{"compound": "amorphous silicon nitride with excess silicon and 13 at.% incorporated H (SiN:H, simulated as Si52N56H16)", "system": "reaction Si-N + HBr → Si-Br + H-N of one molecule with one Si-N bond, at one 1.74 Å bond picked for a low transition state and for a low product, with the attacked Si bonded to 2 N and 2 Si, and the leaving N to 1 H and 2 Si at angles of 113° and 138° to the bond", "method": "PBE0-D3(BJ) on r2SCAN+rVV10 geometries", "remark": "the glass is a bond-switching model; the attacked bond doesn't fully break", "calculated E_LUMO − E_HOMO at Γ for the TS cell [eV]": 4.11, "calculated Γ-point band gap of the product supercell [eV]": 3.81}